DFT results

tetragonal BaPd<sub>4</sub>Ge<sub>4</sub> (I4/m), (001) surface plane, 9.5 Å slab
functional: PBEsol
calculated energy gap: 0.00 eV

orthorhombic Ta<sub>4</sub>W<sub>3</sub>Mo (Pmmm), v<sub>W</sub><sup>×</sup> center (site 2 of 2), 32-atom host supercell
functional: rev-vdW-DF2
remark: doubtful: the average over energy may be far from the value at the Fermi level itself, and can even change the other way
electronic density of states near the Fermi level (within about 0.4 eV): 0.847 states/eV per atom